A Pd-for-P substitution (PdP) in MoP (molybdenum monophosphide) (space group P$\bar{6}$m2, No. 187) was studied in PBEsol on r²SCAN geometries (remark: not checked against measurements), where its heat of solution of palladium (references: bulk Pd and bulk P) equals 3.25 eV.
Within RPBE-D3//r²SCAN+rVV10, O$_3$ on the (0001) face of β-Si$_3$N$_4$ carrying 6.0 Si–H and 6.0 NH per square nanometre (molecular adsorbate, areal density 0.67 nm⁻²) (remark: not checked against measurements; the gap nearly closes, so it's sensitive to the cell and method; at best metastable, as a reacted form is lower in r2SCAN+rVV10) is found to have an adsorption energy, defined as E(adsorbate/surface) − E(surface) − E(free adsorbate) of -0.50 eV.
Mg in place of one Si atom 4.5 Å below the Mo/Si-terminated tetragonal MoSi2(110) surface was studied in BEEF-vdW on rescaled rev-vdW-DF2 geometries (remark: the same calculation in rev-vdW-DF2 missed its lab check on pure metals), where its Mg-for-Si substitution energy vs. solid magnesium and silicon equals 1.53 eV.
the gas-phase dissociative ionization e⁻ + Ti(NCO)(NMe2)3 → Ti(NMe2)3⁺ + NCO + 2 e⁻ was studied in PBE0-D3(BJ)//ωB97X-D3(BJ) (remark: not checked against measurements), where its thermochemical reaction threshold ΔE(0 K) equals 10.50 eV.
One impact of a neutral 50 eV Ar atom on initially adsorbate-free p(2×2) asymmetric-dimer Si(100) slab with F added at an areal density of 13.5 nm⁻² (incident along the normal, aimed at a point 0.1 Å from the middle of the widest gap between the top atoms, trajectory axis 1.44 Å from F sitting 0.5 Å below the top and 0.89 Å from Si sitting 3.5 Å below the top, slab temperature 0 K, depth below the host's uppermost atom (above it counts as negative)) was studied in r²SCAN molecular dynamics (remark: the slab is thin for this impact; one trajectory, not a mean), where its projectile depth d(t = 0.8 fs) equals -3.00 Å, its projectile depth d(t = 5 fs) equals -2.35 Å, its projectile depth d(t = 9.2 fs) equals -1.70 Å, its projectile depth d(t = 13.4 fs) equals -1.05 Å, its projectile depth d(t = 17.7 fs) equals -0.40 Å and its projectile depth d(t = 22.2 fs) equals 0.24 Å.
the reaction Ni(Cp)* → Ni(cyclo[CCHCHCHCH])* + H* on Al-terminated Ni2Al3(10-11) was studied in harmonic transition-state theory on rev-vdW-DF2 (remark: this method missed its lab check on barriers), where its log10 of the forward rate constant in s⁻¹ at 200 °C equals -2.4, its log10 of the forward rate constant in s⁻¹ at 300 °C equals 0.2, its log10 of the forward rate constant in s⁻¹ at 400 °C equals 2.0 and its log10(k$_{rev}$/s⁻¹) at 300 °C, per site at unit coverages equals 2.1.
interstitial hydrogen in amorphous indium magnesium oxide (In:Mg = 5:1) (E$_F$ at CBM, ½H$_2$ as reference state, 145-atom structure no. 3) was studied in HISS (remark: a learned potential made the glass; not checked against measurements), where its formation energy of the most favorable site in the +1 charge state equals -1.28 eV and its lowest formation energy over sites at charge -1, considering only hydride configurations at -1 equals 0.76 eV.
Within r2SCAN meta-GGA, an O atom (bonded to 3 Ga; 3.49 Å from the defect) at interstitial H (charge -1; as H on metal; nearest metals Ga at 1.5 Å, Ga at 2.6 Å, Ga at 3.4 Å, Ga at 3.4 Å and Ga at 3.5 Å) in amorphous Ga$_2$O$_3$ (remark: such values missed their lab check; a learned potential made the glass; usually not the lowest form at this charge) is found to have a ¹⁷O quadrupolar coupling constant C_Q of 5.49 MHz and an asymmetry parameter of the nuclear quadrupole interaction of 0.21.
An ordered monolayer of the amine C4H11N (R-NH2 → RNH2*, R = butyl) on adsorbate-free Ti(0001) surface (5.39 × 10¹⁴ molecules/cm², 2 per cell) was studied in optB88-vdW on rev-vdW-DF2 geometries (remark: not checked against measurements; r2SCAN+rVV10's magnetism here may be an artefact; without spin, though the layer may be magnetic), where its ΔE$_{rxn}$ per molecule (vs uncoated surface + gas, negative if favourable) equals -1.39 eV.
The reaction Si-O + H2S → Si-SH + H-O of one molecule with one Si-O bond in amorphous Si2N2O (at one 1.61 Å bond picked as typical, with the attacked Si bonded to 1 O and 3 N, and the leaving O to 2 Si at an angle of 163° to the bond, in the product) was studied in r²SCAN+rVV10 (remark: a learned potential made the glass; other bonds change too), where its Si(attacked)–O(leaving) distance equals 3.33 Å, its internuclear distance r between the attacked silicon and the sulfur of the attacking molecule equals 2.13 Å, its separation of the migrating hydrogen from the molecule-derived sulfur equals 3.70 Å and its O(leaving)–H(transferred) distance equals 0.97 Å.
Within r²SCAN with HSE06 band edges, a Ce-for-Al substitution (CeAl) in InAl$_7$N$_8$ (space group Cm, No. 8) (ordered alloy, 2a site coordinated by 4 N at an average distance of 1.91 Å, Δμ_Ce = -3.43 eV and Δμ_Al = -3.06 eV relative to the elemental phases) (remark: not converged with the cell's size; not checked against measurements) is found to have a ΔE$_f$(q = +1) with the Fermi energy at the VBM of -0.02 eV, a ΔE$_f$(q = 0) with the Fermi energy at the VBM of 2.58 eV, a ΔE$_f$(q = -1) with the Fermi energy at the VBM of 7.52 eV and a formation energy with the Fermi level at midgap of 2.24 eV.
gaseous Zn(OAc) (name: (acetato)zinc) was studied in binary-encounter-Bethe (BEB) theory on G0W0 levels//ωB97X-D3(BJ) (remark: not checked against measurements), where its total electron-impact ionization cross section at 70 eV equals 10.5 Å², its total electron-impact ionization cross section at 100 eV equals 10.7 Å², its total electron-impact ionization cross section at 200 eV equals 9.36 Å², its total electron-impact ionization cross section at 500 eV equals 6.12 Å² and its total electron-impact ionization cross section at 1000 eV equals 3.92 Å².